Calculated properties

With r2SCAN, we obtain for Y4Sb3O (space group C2/m) a mass density of 5.87 g/cm³, an energy relative to competing phases of 307 meV per atom, an atomisation energy per atom of 4.93 eV per atom and a Fermi-level density of states of 0.27 per eV per atom. With r2SCAN, we obtain for BaPbHfTiO6 (space group R3m) a mass density of 8.19 g/cm³ and an atomisation energy per atom of 6.37 eV per atom. With PBEsol, we obtain for Bi2Si2O7 (space group C2/m) an enthalpy of formation of -2.14 eV per atom. With HSE06, as a correction to r²SCAN+rVV10, we obtain for a (001) slab of KBaBi(BO3)2 (space group C2/m) (against: Si) a HSE06 ionisation potential (IP) of 4.64 eV and a depth of the HSE06 conduction band minimum below the vacuum level of 0.37 eV. Calculations on UAl3 (uranium trialuminide) (space group I4/mmm) with r2SCAN yield an enthalpy of formation of -0.07 eV per atom. In experiments on UAl3 (cubic, Pm-3m), the formation enthalpy is -114.2 kJ/mol (298 K). Calculations on a (112) slab of Ac2MgHfSe6 (space group P21/c) with r²SCAN+rVV10 yield a specific surface energy of 0.77 J/m2. Calculations on a (110) slab of Tl2Nb2O7 (space group Fd-3m) with r²SCAN+rVV10 (remark: perhaps lowered by a distortion) yield a specific surface energy of 0.88 J/m2. With r2SCAN, we obtain for a (100) slab of Na2Ba3Ca5B6N12 (space group P2/m) (remark: may be polar) a specific surface energy of 1.10 J/m2. Calculations on Ti2Co (space group Fd-3m) with PBEsol yield a mass density of 6.04 g/cm³, an energy relative to competing phases of -3 meV per atom and a Fermi-level density of states of 1.39 per eV per atom. With r2SCAN, we obtain for YFeSi (space group Pnma) an atomic volume of 18.0 Å3/atom. Calculations on Al4Si3O12 (space group P21212) with r2SCAN yield a net magnetic moment μ of 0.00 μB per atom. With PBEsol, we obtain for Ce3Ru2ZnN (space group Fd-3m) a B_0 of 133 GPa. With r²SCAN+rVV10, we obtain for La3ReO6Cl3 (space group P63/m) an atomic volume of 15.9 Å3/atom. With r2SCAN, we obtain for LiCa4B3N6 (space group Im-3m) a mass density of 2.65 g/cm³, an energy relative to competing phases of -41 meV per atom and an atomisation energy per atom of 5.43 eV per atom. Measurements on LiCa4B3N6 (Im-3m) find a density of 2.626 g/cm³ (cubic, X-ray density). Calculations on CaUB4C4 (space group P4/mnc) with r2SCAN yield an atomic volume of 10.6 Å3/atom. With r2SCAN, we obtain for Zr5Si4 (space group P63/mcm) a shear modulus of elasticity of 91 GPa and an elastic modulus (E) of 223 GPa.